Calculated properties

- F<sub>8</sub>Li<sub>5</sub>Y (I-4m2): HSE06+BSE binding energy E<sub>bind</sub> of the lowest momentum-direct exciton 2.149 eV, energy of the first bright exciton 8.197 eV, RI at 589 nm (incl. excitons) 1.512
- Ba<sub>2</sub>O<sub>6</sub>SnZr (Fm-3m), at 3 GPa: HSE06+BSE binding energy E<sub>bind</sub> of the lowest momentum-direct exciton 0.476 eV, RI at 589 nm (incl. excitons) 2.150
- KrCl2 (P42/mnm): G0W0+BSE binding energy E<sub>bind</sub> of the lowest momentum-direct exciton 4.549 eV, RI at 589 nm (incl. excitons) 1.455
- I<sub>4</sub>Na<sub>2</sub>Pb (Cmmm), +2.4% biaxial strain in the (001) plane: HSE06+BSE binding energy E<sub>bind</sub> of the lowest momentum-direct exciton 0.468 eV, energy of the first bright exciton 3.388 eV, RI at 589 nm (incl. excitons) 2.426
- hexagonal boron nitride, +4.5% shear strain between [11-20] and [1-100]: HSE06+BSE binding energy E<sub>bind</sub> of the lowest momentum-direct exciton 0.783 eV, energy of the first bright exciton 5.177 eV, RI at 589 nm (incl. excitons) 2.190 [lab value: unstrained BN (hBN, P63/mmc): exciton binding energy = 149 meV (single crystal, optical absorption and cathodoluminescence); unstrained BN (hexagonal, P63/mmc): refractive index = 1.8]
- C<sub>2</sub>H<sub>2</sub>O<sub>4</sub> (oxalic acid) (P2<sub>1</sub>/c), at 2 GPa: G0W0+BSE binding energy E<sub>bind</sub> of the lowest momentum-direct exciton 2.747 eV, energy of the first bright exciton 6.173 eV, RI at 589 nm (incl. excitons) 1.625
- ilmenite-type sodium manganese trichloride, +3% biaxial strain in the (11-20) plane: HSE06+BSE binding energy E<sub>bind</sub> of the lowest momentum-direct exciton 1.043 eV, RI at 589 nm (incl. excitons) 1.741
- BSe (boron monoselenide) (P-3m1): G0W0+BSE binding energy E<sub>bind</sub> of the lowest momentum-direct exciton 0.258 eV, energy of the first bright exciton 4.166 eV, RI at 589 nm (incl. excitons) 2.731
- FrRb2TaO4 (I-42m), +2% biaxial strain in the (001) plane: HSE06+BSE binding energy E<sub>bind</sub> of the lowest momentum-direct exciton 0.751 eV, RI at 589 nm (incl. excitons) 1.778
- BeCN2 (I-42d), at 12 GPa: G0W0+BSE binding energy E<sub>bind</sub> of the lowest momentum-direct exciton 1.041 eV, energy of the first bright exciton 5.827 eV, RI at 589 nm (incl. excitons) 2.004
- Ag<sub>2</sub>CdCl<sub>6</sub>Pb (R3): G0W0+BSE binding energy E<sub>bind</sub> of the lowest momentum-direct exciton 0.815 eV, energy of the first bright exciton 4.064 eV, RI at 589 nm (incl. excitons) 2.033
- beta-silicon nitride, +3.38% shear strain between [0001] and [1-100]: HSE06+BSE binding energy E<sub>bind</sub> of the lowest momentum-direct exciton 0.439 eV, RI at 589 nm (incl. excitons) 2.059 [lab value: unstrained Si3N4 (β, P63/m): refractive index = 2.04 (single crystal, at 589 nm, along c, immersion); unstrained Si3N4 (γ (spinel type), Fd-3m): exciton binding energy = 0.6 eV]
- AlAsO<sub>4</sub> (aluminum arsenate) (F-43m): G0W0+BSE binding energy E<sub>bind</sub> of the lowest momentum-direct exciton 1.994 eV, RI at 589 nm (incl. excitons) 1.438 [lab value: AlAsO4 (trigonal, P3121): refractive index = 1.596 (at 589.6 nm)]
- HfKO<sub>3</sub> (C2/m): HSE06+BSE binding energy E<sub>bind</sub> of the lowest momentum-direct exciton 2.578 eV, energy of the first bright exciton 4.789 eV, RI at 589 nm (incl. excitons) 1.910
- NaSnCl<sub>3</sub> (sodium tin trichloride) (R3c): HSE06+BSE binding energy E<sub>bind</sub> of the lowest momentum-direct exciton 0.936 eV, energy of the first bright exciton 3.566 eV, RI at 589 nm (incl. excitons) 2.092
- wolframite indium tantalate (P2/c): HSE06+BSE binding energy E<sub>bind</sub> of the lowest momentum-direct exciton 0.551 eV, RI at 589 nm (incl. excitons) 2.258
- BaAl2Si2O8 (P-3): HSE06+BSE binding energy E<sub>bind</sub> of the lowest momentum-direct exciton 1.043 eV, energy of the first bright exciton 5.836 eV, RI at 589 nm (incl. excitons) 1.664 [lab value: BaAl2Si2O8 (celsian, C2/c): refractive index = 1.59 (at 589 nm, single listed value)]
- CaHfO<sub>3</sub> (calcium hafnate) (R-3): HSE06+BSE binding energy E<sub>bind</sub> of the lowest momentum-direct exciton 0.848 eV, energy of the first bright exciton 5.903 eV, RI at 589 nm (incl. excitons) 2.017
- CO<sub>4</sub>Si (C222<sub>1</sub>): HSE06+BSE binding energy E<sub>bind</sub> of the lowest momentum-direct exciton 1.070 eV, energy of the first bright exciton 7.662 eV, RI at 589 nm (incl. excitons) 1.691
- AlKO<sub>4</sub>Si (I-4), +1.2% biaxial strain in the (110) plane: HSE06+BSE binding energy E<sub>bind</sub> of the lowest momentum-direct exciton 1.095 eV, RI at 589 nm (incl. excitons) 1.586 [lab value: unstrained AlKO4Si (kaliophilite): refractive index = 1.532 (at 589 nm, single tabulated index)]
- AlCa<sub>2</sub>O<sub>6</sub>Ta (Fm-3m): G0W0+BSE binding energy E<sub>bind</sub> of the lowest momentum-direct exciton 0.860 eV, RI at 589 nm (incl. excitons) 2.022
- SbPO4 (Cmcm): HSE06+BSE binding energy E<sub>bind</sub> of the lowest momentum-direct exciton 0.620 eV, energy of the first bright exciton 4.498 eV, RI at 589 nm (incl. excitons) 2.089
- tetragonal lanthanum vanadate: HSE06+BSE (remark: doubtful) binding energy E<sub>bind</sub> of the lowest momentum-direct exciton 1.310 eV, energy of the first bright exciton 3.701 eV, RI at 589 nm (incl. excitons) 2.059
- CsLi2F3 (Immm): G0W0+BSE binding energy E<sub>bind</sub> of the lowest momentum-direct exciton 1.929 eV, energy of the first bright exciton 9.510 eV, RI at 589 nm (incl. excitons) 1.534